Computed values

When (CH$_3$)$_3$CNH$_2$ on Me-amd-precovered Rh(111) (2.5 Me-amd/nm²) (1.57 nm² cell, Me-amd: N,N'-dimethylacetamidinate) is calculated with r²SCAN+rVV10//rev-vdW-DF2 (remark: the same calculation in rev-vdW-DF2 missed its lab check on clean surfaces; the slab's lower magnetic state isn't used; the clean surface's cell may differ in width), the weakening of adsorption relative to the clean surface (positive if weaker) is 0.31 eV.

When C$_2$H$_5$ on Ru(0001) with 1.9 preadsorbed MeCp ligands per nm² (periodic surface cell of 1.59 square nanometres) is calculated with RPBE//rev-vdW-DF2 (remark: the same calculation in rev-vdW-DF2 missed its lab check on clean surfaces; the clean surface's cell may differ in width), the weakening of adsorption relative to the clean surface (positive if weaker) is 0.26 eV.

When CH2OH adsorbed on Mo(321) precovered with 1.2 C6H6 per nm² (1.67 nm² cell) is calculated with RPBE//rev-vdW-DF2 (remark: the same calculation in rev-vdW-DF2 missed its lab check on clean surfaces; the clean surface's cell may differ in width), the weakening of adsorption relative to the clean surface (positive if weaker) is 0.13 eV.

We ran RPBE//rev-vdW-DF2 on CH$_3$NC(CH$_2$)NCH$_3$ adsorbed on Cl-precovered (5.4 nm⁻²) Si-terminated CoSi$_2$(111) (periodic surface cell of 1.12 square nanometres) (remark: the same calculation in rev-vdW-DF2 missed its lab check on clean surfaces; the surface itself rearranges; the layer rearranges into a lower form than its reference) and found that its weakening of adsorption relative to the clean surface (positive if weaker) is -0.62 eV.

We ran r²SCAN+rVV10//rev-vdW-DF2 on Ni(iPr-amd)2 adsorbed on Ni/Si-terminated NiSi(111) precovered with 2.6 H per nm² (1.54 nm² cell, iPr-amd: N,N'-diisopropylacetamidinate) (remark: the same calculation in rev-vdW-DF2 missed its lab check on clean surfaces; the layer rearranges into a higher form than its reference, and a lower one may exist; it binds differently on the clean surface) and found that its weakening of adsorption relative to the clean surface (positive if weaker) is 0.09 eV.

We ran optB88-vdW//rev-vdW-DF2 on CH$_2$OH on Ir(111) with 1.9 preadsorbed MeCp ligands per nm² (periodic surface cell of 1.61 square nanometres) (remark: the same calculation in rev-vdW-DF2 missed its lab check on clean surfaces; the clean surface's cell may differ in width) and found that its weakening of adsorption relative to the clean surface (positive if weaker) is 0.17 eV.

When atomic Co adsorbed on Co/Si-terminated CoSi(100) precovered with 12.8 Si per nm² (periodic surface cell of 1.17 square nanometres) is calculated with r²SCAN+rVV10//rev-vdW-DF2 (remark: the same calculation in rev-vdW-DF2 missed its lab check on clean surfaces; the surface itself rearranges; the energy of spin polarization is rev-vdW-DF2's; the slab's lower magnetic state isn't used), the weakening of adsorption relative to the clean surface (positive if weaker) is -1.62 eV.

We ran RPBE//rev-vdW-DF2 on SiHCl$_2$ on Si-terminated tetragonal MoSi$_2$(112) in the presence of preadsorbed iodine (5.6 × 10¹⁴ atoms/cm²) (periodic surface cell of 1.24 square nanometres) (remark: the same calculation in rev-vdW-DF2 missed its lab check on clean surfaces; the surface itself rearranges; the layer rearranges into a higher form than its reference, and a lower one may exist; an adsorbed state may be short-lived; the search may have missed a lower arrangement of the layer) and found that its weakening of adsorption relative to the clean surface (positive if weaker) is 2.08 eV.